formula  space group  method  result
La2MgCoAl  P4/mmm  r2SCAN  resistivity times mean free path along worst axis 19.4 ×10⁻¹⁶ Ω m²; spin polarisation of current 2 %
La2Rh2Sn  C2/c  r2SCAN  resistivity times mean free path along worst axis 27.9 ×10⁻¹⁶ Ω m²
Ta6RhPt5  Immm  r2SCAN  resistivity times mean free path along worst axis 9.83 ×10⁻¹⁶ Ω m²
Ba3Pd2Ag3  Cmcm  r2SCAN  resistivity times mean free path along worst axis 50.4 ×10⁻¹⁶ Ω m²
ZrNb2Ru3  Cmmm  r2SCAN  resistivity times mean free path along worst axis 15.6 ×10⁻¹⁶ Ω m²; spin polarisation of current 2 %
CaCoIrP2  I-4m2  r2SCAN  resistivity times mean free path along worst axis 29.3 ×10⁻¹⁶ Ω m²
GdCo9Si2  I41/amd  r2SCAN  resistivity times mean free path along worst axis 23.2 ×10⁻¹⁶ Ω m²; spin polarisation of current 70 %
TaCoAu2  P4mm  r2SCAN  resistivity times mean free path along worst axis 23.0 ×10⁻¹⁶ Ω m²
ThMgPd2Ge2  P-3m1  r2SCAN  resistivity times mean free path along worst axis 13.3 ×10⁻¹⁶ Ω m²
Mg2AgSn  P4/mmm  r2SCAN  resistivity times mean free path along worst axis 11.7 ×10⁻¹⁶ Ω m²
W3PdB3  Cmcm  r2SCAN  resistivity times mean free path along worst axis 16.7 ×10⁻¹⁶ Ω m²
Ca2MgIr4Ga3  P-4m2  r2SCAN  resistivity times mean free path along worst axis 42.9 ×10⁻¹⁶ Ω m²
ordered Sr0.75Ca0.25Sn4  Imm2  r2SCAN  resistivity times mean free path along worst axis 19.9 ×10⁻¹⁶ Ω m²
MgPtCu2  I-4m2  r2SCAN  resistivity times mean free path along worst axis 12.9 ×10⁻¹⁶ Ω m²
BaNi2Ir  R-3m  r2SCAN  resistivity times mean free path along worst axis 111 ×10⁻¹⁶ Ω m²; spin polarisation of current 35 %
ScCo2ZnGe2  P-3m1  r2SCAN  resistivity times mean free path along worst axis 26.2 ×10⁻¹⁶ Ω m²